DFT results

Within rev-vdW-DF2, an adsorbed Na monomer on ML 1T-ZrS2 (remark: the same calculation in r2SCAN+rVV10 missed its lab check on metal adatoms) is found to have an adsorption energy relative to the free atom (negative = bound) of -2.500 eV.
Al/Rh(111) (single adatom, 1.5% biaxial compression) was studied in PBEsol (remark: the same calculation in r2SCAN+rVV10 missed its lab check on metal adatoms), where its adsorption energy relative to the free atom (negative = bound) equals -4.647 eV.